Computed values

crystal & space group & system & method & remark & result \\
\hline
V$_{5}$Se$_{4}$ (vanadium selenide) & I4/m & +2.25% (001) biaxial strain & r2SCAN meta-GGA & - & unit cell dimension a 9.482 Å; lattice parameter c 3.291 Å; theoretical density 6.404 g/cm3; ⟨d$_{NN}$⟩ 2.522 Å; shortest center-to-vertex distance in the V coordination polyhedron 2.503 Å; longest center-to-vertex distance in the V coordination polyhedron 2.692 Å \\
LaRhSi$_{2}$ (lanthanum rhodium silicide) & Cmcm & - & r²SCAN-L & - & electronic DOS in a window of about ±0.2 eV centered on the Fermi energy 0.540 states/eV per atom \\
Sr2Pd3CuBi4 & P-4m2 & - & mBEEF & - & electronic DOS in a window of about ±0.2 eV centered on the Fermi energy 0.416 states/eV per atom \\
MgHF & Cmmm & - & GGA-PBEsol & - & energy relative to the Pmn21 ordering 4.968 meV per atom \\
CoFe$_{8}$Ni$_{3}$ intermetallic & P2/m & - & EAM (force field) & - & mean atomic volume 11.6 Å3/atom \\
Ni4SiGe3 & Pm & - & MACE-MPA-0 (machine-learned potential) & - & mean atomic volume 13.3 Å3/atom \\
YIn$_{2}$AlP$_{4}$ (yttrium indium aluminum phosphide) & I4/mmm & - & GGA-PBEsol & - & enthalpy of formation -0.42 eV atom⁻¹ \\
CuBr2 & Pa-3 & - & HSE06 hybrid DFT & doubtful & total magnetic moment per atom 0.33 μB per atom \\
ScTiPd6 & P4/mmm & +2% biaxial strain in the (001) plane & HSEsol & doubtful & electronic DOS in a window of about ±0.2 eV centered on the Fermi energy 0.206 states/eV per atom \\
VZnGa intermetallic & P6$_{3}$/mmc & pressure: 6 GPa & PBEsol+SOC & - & electronic DOS in a window of about ±0.2 eV centered on the Fermi energy 0.607 states/eV per atom; max. atomic spin moment m$_{s}$ 0.896 μ_B; maximum magnitude of the site-projected orbital moment 0.012 μ_B \\
Al$_{3}$GaBP$_{5}$ & Cm & +2% uniaxial deformation along [001], cell otherwise fixed & GFN1-xTB (tight binding) & - & strain energy E$_{s}$ 2.957 meV per atom; uniaxial tensile stress (negative in compression) 2.403 GPa \\
AgPAsN & I212121 & - & HSE06 hybrid DFT & - & electronic DOS in a window of about ±0.2 eV centered on the Fermi energy 0.022 states/eV per atom \\